* TaNbNi4Ir2 (Amm2): r2SCAN volume 13.1 Å³ per atom
* SrZnSn (P63/mmc): r2SCAN+rVV10 bulk modulus 45 GPa
* MnSe2O6 (P21/c): r2SCAN+U+rVV10 largest atomic moment 2.61 μB, magnetisation 0.29 T, lead of parallel spins over the best other order 3 meV per magnetic atom
* La5Bi3 (P63/mcm): r2SCAN+rVV10 energy of formation -1.01 eV per atom
* CsSrI2Cl (Pnma): r2SCAN+rVV10 density 3.87 g/cm³, cohesive energy 3.55 eV/atom
* Ba2BC3N3 (P-1): r2SCAN volume 16.2 Å³ per atom
* LuPtAl (Pnma): PBE density 11.52 g/cm³, energy above competing phases -80 meV/atom, cohesive energy 5.53 eV/atom, states at Fermi level 0.43 per eV per atom
* double perovskite AgCs2AsBr6: r2SCAN density 4.68 g/cm³, energy above competing phases 4 meV/atom, cohesive energy 2.67 eV/atom
* Ca2BaBr6 (Pbcn): r2SCAN+rVV10 energy of formation -2.37 eV per atom
* Pt4Lu3Si4 (Immm): r2SCAN density 12.61 g/cm³, energy above competing phases 30 meV/atom, cohesive energy 6.10 eV/atom, states at Fermi level 0.27 per eV per atom
* IrRuLaO6 (P312): r2SCAN volume 13.6 Å³ per atom
* RhRuLiSb (P4/nmm): r2SCAN volume 14.4 Å³ per atom
* V2Ta2Na2O11 (R-3m): r2SCAN+U energy of formation -2.68 eV per atom
* InIr2Ac2 (C2/c): r2SCAN volume 25.7 Å³ per atom
* HgBa2As2 (Cmce): r2SCAN+rVV10 volume 36.7 Å³ per atom
* CrNiCsF6 (Imma): PBE density 4.21 g/cm³, energy above competing phases -27 meV/atom, cohesive energy 4.28 eV/atom